Simulation summary

When Ba2SiTeS3 (space group No. 9) is calculated with r2SCAN meta-GGA, the ΔE_mix vs. Ama2 Ba2SiS4 and Ama2 Ba2SiTe4 is -11.05 meV/atom.